Calculated properties

Hf2S (P63/mmc) was studied in PET-OMAD-S (machine-learned potential), where its ΔHf equals -1.12 eV atom⁻¹.